Computed values

With DFT (LDA), we obtain for Bi2CdO6 in C2 (on the lattice of ZnBi2O6) a calculated E_gap of 0.00 eV.